DFT results

formula; space group; functional; remark; ω_max(Γ) [cm⁻¹]
MgZn₂SSe₂; I4̄m2, no. 119; DFT (PBEsol); without LO-TO splitting; 340